r2SCAN meta-GGA predicts that RhPt6Au [P4/mmm] (remark: metallic, and in good metals electrons carry most of the heat) has a Pugh ratio (K/G) of 3.44, a compressional wave velocity of 4.15 km s⁻¹, a v$_t$ of 1.90 km s⁻¹, a mean sound speed of 2.14 km s⁻¹, a Debye temperature (Θ$_D$) of 256 K and a lower limit of lattice thermal conductivity of 0.71 W/(m·K).
r²SCAN+U gives FrAmW$_2$O$_8$ [P$\bar{1}$] an americium 6d occupation number per atom of 1.1, an americium 6d band centre (filled states only, valence band top at zero) of -4.54 eV, an americium 5f occupation number per atom of 6.2, an americium 5f band centre (filled states only, valence band top at zero) of -0.57 eV, a tungsten 5d occupation number per atom of 3.0 and a tungsten 5d band centre (filled states only, valence band top at zero) of -5.37 eV.
r²SCAN+rVV10 gives CrTiV$_2$O$_{10}$ [P$\bar{4}$m2] an elastic stiffness constant C$_{11}$ of 208 GPa, an elastic stiffness constant C$_{12}$ of 70.4 GPa, an elastic stiffness constant C$_{13}$ of 32.4 GPa, an elastic stiffness constant C$_{33}$ of 47.0 GPa, an elastic stiffness constant C$_{44}$ of 23.0 GPa and an elastic stiffness constant C$_{66}$ of 49.0 GPa.
r2SCAN meta-GGA gives Cu$_2$V$_2$O$_7$ [C2/m] a m$_h$* (17° from a*) of 5.7 m_e, a b-axis hole mass m$_h$,b of 6.8 m_e and a m$_h$* (17° from c) of 14 m_e.